Computed values

orthorhombic VSe (Cmcm) / PBE+D3(BJ)-ATM / heat of formation -0.61 eV per atom
GaAl2N3 (Cm), Cm order with 39% unlike pairs / PBE / heat of formation -1.09 eV per atom
tetragonal Al2TiTa (I4/mmm) / r2SCAN (remark: doubtful: it includes the strain energy of another functional's geometry) / heat of formation -0.39 eV per atom
monoclinic Si2CO6 (C2) / PBEsol / heat of formation -2.21 eV per atom
tetragonal Al2InNP2 (I-4m2) / PET-OMat-S (machine-learned potential) / heat of formation -0.48 eV per atom
monoclinic AlInSc3N5 (Cm) / WC (remark: doubtful: it includes the strain energy of another functional's geometry) / heat of formation -1.38 eV per atom
monoclinic As2Sb2Se3Te3 (C2/m) / PBEsol / heat of formation -0.08 eV per atom
monoclinic GaMnTe2I (P2/m) / PBE (remark: doubtful: it includes the strain energy of another functional's geometry) / heat of formation -0.11 eV per atom
cubic ZrFeLa2S6 (Fm-3m) / PBEsol / heat of formation -1.49 eV per atom
tetragonal Hg2SrAs2 (I4/mmm) / PBEsol / heat of formation -0.37 eV per atom
tetragonal V2TaK3O9 (P4/mmm) / TPSS (remark: doubtful: it includes the strain energy of another functional's geometry) / heat of formation -2.26 eV per atom
orthorhombic NbZrSi2 (Pmmm) / PBE / heat of formation -0.43 eV per atom